{"formula": "O_i in a-Ga2O3", "xc": "DFT (r2SCAN)", "remark": "a learned potential made the glass; not checked against measurements, and a related check on crystals missed", "standard deviation of the ε(0/-2) transition level across defect sites [eV]": 0.18, "site-to-site spread (1σ) in the (0/-2) defect level position above Ev [eV]": 0.20}
{"formula": "missing oxygen atom in amorphous In-W-Zn oxide with In, W and Zn in the atomic ratio 3:1:2", "xc": "DFT (r2SCAN)", "remark": "a learned potential made the glass; not checked against measurements; the RPA puts such levels lower in energy; single trapped electrons weren't searched, and may be lower in hybrids; at some sites another trap is over 1 eV lower", "inter-site standard deviation of the ε(+2/0) transition level, same-site charge states [eV]": 0.32}